Computed values

the Si adatom on Si/Zr-terminated CrB-type ZrSi(111), ideal cut, lowest-energy termination by r²SCAN (remark: not checked against measurements; the path runs obliquely to this direction) => ν0 along [1-10] from the Vineyard formula 5.3 THz, imaginary frequency of the transition state for diffusion along [1-10] (absolute value) 4.4 THz